r2SCAN meta-GGA gives MgTaN2 (space group I41/amd) an E_f of -1.29 eV atom⁻¹.

SevenNet-0 (machine-learned potential) predicts that PtNiAl2 (space group I-4m2) has an E_f of -0.78 eV atom⁻¹.

HSE06 hybrid DFT gives Al5N4P (space group Imm2) an E_f of -1.16 eV atom⁻¹.

DFT (PBEsol) predicts that MgZr4Cu (space group P4/mmm, tetragonal) has an E_f of -0.07 eV atom⁻¹.

optB88-vdW predicts that Pd3InCu2 (space group P-3m1) has an E_f of -0.06 eV atom⁻¹.

PET-OMAD-S (machine-learned potential) gives BaBe2PAs (space group I4mm) an E_f of -0.70 eV atom⁻¹.

HSE06 hybrid DFT gives scheelite-type PbWO4 (space group I41/a) an E_f of -1.89 eV atom⁻¹. In experiments on it, the formation enthalpy is -268.1 kcal/mol, or -1.938 eV/atom (stolzite).

HSE06 hybrid DFT gives Ti2TaMo3 (space group Cmm2, orthorhombic) (remark: doubtful: it includes the strain energy of another functional's geometry) an E_f of 0.00 eV atom⁻¹.

revTPSS predicts that NbOsAs (space group F-43m, cubic) has an E_f of -0.20 eV atom⁻¹.

optB88-vdW gives Sn11C (space group P3m1) an E_f of 0.33 eV atom⁻¹.

DFT-LDA gives ordered AlP0.25As0.75 (space group P-4m2, tetragonal) an E_f of -0.51 eV atom⁻¹.

vdW-DF3-opt1 gives TaMo2S2Se4 (space group P3m1, trigonal) an E_f of -0.69 eV atom⁻¹.